Calculated properties

monoclinic Ga4SrO7 [C2/c], Sn-on-Ga substitution (Sn_Ga) (site 1 of 2), 1/8 substitution; HSE06 (remark: doubtful: it includes the strain energy of another functional's geometry); energy of substitution 2.98 eV
monoclinic MoCaBa2O6 [C2/m]; MVS; computed widest gap in the density of states around EF 2.673 eV; computed E_LUMO − E_HOMO 2.673 eV
hexagonal BiInSc4N2(11-20) [P-6m2], 8.2 Å thick; r2SCAN+SOC; electron work function 3.40 eV
trigonal In3Cu8Ag [P3m1], Sn-on-In substitution (Sn_In) (next to 3 Ag, 12 Cu and 1 In), 1/9 substitution; r²SCAN; lattice parameter along the a axis 5.013 Å; c 7.900 Å; mean distance between the dopant and its 16 nearest neighbours 2.942 Å; ΔV/V (per-atom volumes) 0.182 %
tetragonal Bi4Y5S(110) [I4/m], 13.6 Å thick; PBEsol (remark: doubtful); electronic DOS in a window of about ±0.2 eV centered on the Fermi energy 0.289 states/eV per atom
rhombohedral Sn2Pb2SeTe3 [R-3m], neutral H interstitial (H_i), supercell size: 32 atoms; HSE06; computed E_LUMO − E_HOMO 0.000 eV
tetragonal CdCu2GeTe4 [I-42m], Ga-on-Cd substitution (Ga_Cd), 1/5 substitution; PET-OMat-S (machine-learned potential); energy of substitution 0.39 eV
orthorhombic Rb2KCs3S6 [Imm2]; MACE-MPA-0 (machine-learned potential); VRH shear modulus G 5.35 GPa; Young's modulus (Voigt–Reuss–Hill average) 14.30 GPa; highest Γ-point phonon frequency of the simulation cell 486.1 cm-1; formation energy referenced to the Imm2 phases of CsRbS2 and CsKS2 -0.154 meV atom⁻¹; VRH Poisson's ratio 0.336; longitudinal sound velocity vl (polycrystalline) 2.817 km/s
rhombohedral ZnCd2BeS4(11-20) [R3m], 3.8 Å thick; r²SCAN; valence band maximum below the vacuum level 6.55 eV
monoclinic RuMgCa2O6 [C2/m], Li-on-Mg substitution (Li_Mg), 1/4 substitution; PBEsol; energy of substitution 2.49 eV
orthorhombic GaAu [Pnma], Pt-on-Au substitution (Pt_Au), 1/16 substitution; PBEsol; electronic DOS in a window of about ±0.4 eV centered on the Fermi energy 0.253 states/eV per atom
tetragonal Cu4YP2 [P4_2/mnm], neutral P on the Cu site (P_Cu), 28-atom supercell, referenced to the pure elements; PBEsol; defect formation energy 1.47 eV